{"compound": "amorphous HfO₂ with 6.7 OH/nm²", "system": "reaction O-H* + HfCp(OMe)3 → O-Hf(OMe)3* + CpH (HfCp(OMe)3 = (cyclopentadienyl)trimethoxohafnium) at a full inhibitor layer of butanethiol (bound by BuSH + OH* → C4H9S* + H2O; 3.3 per nm²), less one molecule per cell,, 10 Pa gas pressure, 1.19 nm² cell", "method": "transition-state theory on r2SCAN+rVV10", "remark": "not checked against measurements; one patch of a glass that a learned potential made; with estimated vibrations", "log10 of the net rate per site in s⁻¹ at 150 °C, ignoring competing reactions": -6.1, "log10 of the net rate per site in s⁻¹ at 250 °C, ignoring competing reactions": -5.7, "log10 of the net rate per site in s⁻¹ at 350 °C, ignoring competing reactions": -5.9}
{"compound": "clean TiN (100) facet", "system": "reaction [C6H5N]H* + Ru(EtCp)(NC4H4) → [C6H5N]Ru(NC4H4)* + EtCpH (Ru(EtCp)(NC4H4) = (ethylcyclopentadienyl)(pyrrolyl)ruthenium) at a full inhibitor layer of aniline (bound by aniline → C6H6N* + ½ H2; 4.5 per nm²), less one molecule per cell,, slab cell with a surface area of 1.78 nm²", "method": "rev-vdW-DF2//r2SCAN+rVV10", "remark": "not checked against measurements; from a constrained structure, not a true saddle", "ETS − E(separated reactants) [eV]": 2.81, "activation barrier from the adsorbed state [eV]": 3.34}